DFT results

SiO2 on Si(110) (model 2), O atom (bonded to 2 Si at 1.64 Å with an angle of 128°; 3.6 Å from the defect's centre; 3.1 Å into the amorphous SiO2 from the interface) at a Si dangling bond (backed by three O) (charge 0; spin moment 1 μB; 3.5 Å into the amorphous SiO2 from the interface) in a stack
functional: PBEsol ΔSCF on HSE06 geometries
remark: atoms' shifts narrowly missed their lab check; one small model of the interface; the mean of any spin-split line
O 1s binding energy shift relative to the average inside the defect-free amorphous SiO2: -0.14 eV

amorphous In-Zn mixed oxide with a molar In-to-Zn ratio of 1:1, Zn atom (bonded to 4 O; 3.67 Å from the defect) at an O vacancy (charge 0; the missing O was bonded to 2 In and 1 Zn; nearest metals Zn at 1.7 Å, In at 1.7 Å, In at 2.1 Å, In at 3.2 Å and In at 3.4 Å)
functional: r2SCAN meta-GGA
remark: not checked against measurements; a learned potential made the glass; with the core hole its sign may differ
initial-state zinc 1s core-electron binding energy minus its mean value in the film without defects: -0.06 eV
change in the atom's initial-state Zn 1s binding energy on introducing the defect: 0.08 eV

clean Cu(111), (dimethylamino)trimethylsilane adsorbed, 0.88 nm² cell, gas at 10 Pa
functional: transition-state theory on r2SCAN+rVV10
log₁₀ of the equilibrium fractional surface coverage of the undissociated molecule at 250 °C, reactions excluded: -5.4

Al3Sc [#221], Hf at the Al position
functional: PBEsol on r2SCAN geometries
remark: not checked against measurements
defect formation energy of dissolved Hf, chemical potentials fixed by bulk Hf and bulk Al: 1.19 eV

OH-terminated amorphous TiO2 (4.1 OH nm⁻²), reaction O-H* + MoO2Br2 → O-MoO2Br* + HBr, 1.46 nm² cell, gas at 10 Pa
functional: transition-state theory on ωB97M-V//r2SCAN+rVV10
remark: not checked against measurements; one patch of a glass that a learned potential made
Ea,des of the gaseous product at 250 °C (Arrhenius): 0.38 eV
common logarithm of k_des in s⁻¹ for the volatile product at 250 °C: 11.5

gas-phase reaction TiI4 + NH3 → TiI3(NH2) + HI
functional: ωB97M(2)//PBE0-D3(BJ)
remark: not checked against measurements
heat of reaction at 298 K (ΔH, negative if exothermic): 76.0 kJ/mol

isolated neutral Ti–Pb atom pair, lowest electronic state found, the interaction energy over the bare nuclei's repulsion
functional: scalar-relativistic r2SCAN
remark: not checked against measurements
screening function χ at an internuclear separation of 0.3 Å: 0.117
screening function χ at an internuclear separation of 0.35 Å: 0.0912
screening function χ at an internuclear separation of 0.4 Å: 0.0714
screening function χ at an internuclear separation of 0.45 Å: 0.0568
screening function χ at an internuclear separation of 0.5 Å: 0.0460
screening function χ at an internuclear separation of 0.6 Å: 0.0309

elementary step CH2CHCH* + * → CHCHCH* + H* on RuAl(100) with Al termination
functional: RPBE//rev-vdW-DF2
remark: not checked against measurements
reaction energy with each species adsorbed separately: 0.18 eV